PET-MAD scaled to r2SCAN, in a cluster expansion on structures that the potential relaxed and DFT didn't gives KCuPtS₃ (P3̄1m) (pair: Cu Pt) a fractional antisite occupancy at 1000 K from a cluster expansion fitted to a machine-learning interatomic potential and scaled to DFT of 0.0 % and a DFT-scaled ordering energy (ML potential cluster expansion) of 179 meV/atom.